Hf1 Pd4 Zn5 (101) surface (space group P4/mmm, no. 123), 6.0 Å thick by r2SCAN+SOC (remark: doubtful: it includes the strain energy of another functional's geometry) -> surface energy 1.67 J/m²
Hg1 I4 Sn1 Tl2 (010) surface (space group C2/m, no. 12), 4.6 Å thick by HSE12s (remark: doubtful: it includes the strain energy of another functional's geometry) -> surface energy 0.07 J/m²
Ga3 Pd1 Rh2 Sc3 (10-10) surface (space group P-62m, no. 189), 18.6 Å thick by GGA-PBEsol -> surface energy 1.86 J/m²
Ba4 Ca2 Sr3 (010) surface (space group C2/m, no. 12), 10.0 Å thick by GGA-PBEsol -> surface energy 0.40 J/m²
Hg1 K2 Se4 Sn1 (100) surface (space group I-42m, no. 121), 12.0 Å thick by HISS (remark: doubtful: it includes the strain energy of another functional's geometry) -> surface energy 0.19 J/m²
CuZrF6 (space group C2/m), (001) surface, 8.3 Å film by GGA-PBEsol -> surface energy 0.15 J/m²
TaAu5 (space group P-62m), (10-10) surface, 17.1 Å film by r²SCAN -> surface energy 1.34 J/m²
chalcopyrite CdSnSb2 (110) surface, 4.6 Å thick by DFT-LDA (remark: doubtful: it includes the strain energy of another functional's geometry) -> surface energy 0.52 J/m²
nickel(II) metavanadate (001) surface (space group C2/c, no. 15), 10.6 Å thick by PET-OMat-S (machine-learned potential) -> surface energy 0.75 J/m²
Mg1 O6 Sc2 Sn1 (10-10) surface (space group P-3m1, no. 164), 11.6 Å thick by mBEEF (remark: doubtful: it includes the strain energy of another functional's geometry) -> surface energy 0.69 J/m²
F6 Pd1 Rb2 (111) surface (space group Fm-3m, no. 225), 9.9 Å thick by r²SCAN -> surface energy 0.13 J/m²
ScHf2Zn9 (space group C2/m), (100) surface, 4.2 Å film by DFT-LDA (remark: doubtful: it includes the strain energy of another functional's geometry) -> surface energy 2.12 J/m²
wolframite-type magnesium molybdate (001) surface, 7.3 Å thick by DFT-LDA (remark: doubtful: it includes the strain energy of another functional's geometry) -> surface energy 1.50 J/m²
Ca1 La2 O6 Zr1 (010) surface (space group P21/c, no. 14), 12.0 Å thick by GGA-PBEsol -> surface energy 1.01 J/m²
Ag6 Mg5 Y1 (001) surface (space group P2/m, no. 10), 21.3 Å thick by r2SCAN+D3(BJ)+SOC -> surface energy 1.19 J/m²
P1 Pd3 Pt1 (100) surface (space group C2/m, no. 12), 10.9 Å thick by r2SCAN+SOC (remark: doubtful: it includes the strain energy of another functional's geometry) -> surface energy 1.49 J/m²
Au3 V1 (100) surface (space group P4/nmm, no. 129), 4.7 Å thick by HSE (remark: doubtful: it includes the strain energy of another functional's geometry) -> surface energy 1.10 J/m²
UOSe (space group P4/nmm), (100) surface, 7.6 Å film by MS0 (remark: doubtful: it includes the strain energy of another functional's geometry) -> surface energy 0.50 J/m²
Ti3MoNi2 (space group P4/mmm), (110) surface, 4.4 Å film by SG4 (remark: doubtful: it includes the strain energy of another functional's geometry) -> surface energy 2.20 J/m²
Fe5 Ga1 (100) surface (space group Cmmm, no. 65), 7.8 Å thick by HSE12 (remark: doubtful: it includes the strain energy of another functional's geometry) -> surface energy 1.91 J/m²
N3 Y2 Zr2 (001) surface (space group C2/m, no. 12), 11.1 Å thick by r2SCAN+D3(BJ)-ATM+SOC (remark: doubtful: it includes the strain energy of another functional's geometry) -> surface energy 1.99 J/m²
In1 Mn1 Sc1 Se3 (110) surface (space group Cmcm, no. 63), 7.4 Å thick by PET-OMat-S (machine-learned potential) (remark: not the ground state) -> surface energy 0.35 J/m²
Nb3Au (space group P4/mmm), (110) surface, 4.8 Å film by HSE (remark: doubtful: it includes the strain energy of another functional's geometry) -> surface energy 1.97 J/m²
Au1 Ni1 Sb1 (110) surface (space group F-43m, no. 216), 10.6 Å thick by MACE-MPA-0 (machine-learned potential) -> surface energy 0.68 J/m²
Al1 Pt2 Y1 (10-10) surface (space group P63/mmc, no. 194), 7.5 Å thick by DFT-LDA (remark: doubtful: it includes the strain energy of another functional's geometry) -> surface energy 2.25 J/m²
Al1 As3 Ga2 (010) surface (space group Cc, no. 9), 3.5 Å thick by HISS+SOC (remark: doubtful: it includes the strain energy of another functional's geometry) -> surface energy 0.55 J/m²
MoPt8 (space group I4/mmm), (110) surface, 11.8 Å film by r²SCAN -> surface energy 1.80 J/m²
Al3 Co2 Cu1 (101) surface (space group P4/mmm, no. 123), 10.8 Å thick by GGA-PBEsol -> surface energy 2.60 J/m²
Pd7 Pt2 (10-10) surface (space group P-62m, no. 189), 6.6 Å thick by HSE (remark: doubtful: it includes the strain energy of another functional's geometry) -> surface energy 1.48 J/m²
LaCN2F (space group P21/m), (110) surface, 12.6 Å film by r²SCAN -> surface energy 0.57 J/m²
CoNiCu2 (space group R3m), (11-20) surface, 7.4 Å film by GGA-PBEsol -> surface energy 2.36 J/m²
Cu1 Rh1 Si2 Zr1 (100) surface (space group I-4m2, no. 119), 3.7 Å thick by HISS (remark: doubtful: it includes the strain energy of another functional's geometry) -> surface energy 2.19 J/m²